First-principles data

r2SCAN+D3(BJ) run on Hf2Ti2SSe7 (#156), biaxial ε∥ = -1%, (0001) plane finished: density of states within about 0.4 eV of the Fermi level = 0.193 states/eV per atom, energy relative to the unstrained cell = 2.184 meV/atom, mean in-plane stress, positive in tension = -1.470 GPa
OFR2 run on LaAu2Cd2 (Fmmm) finished: density of states within about 0.4 eV of the Fermi level = 0.526 states/eV per atom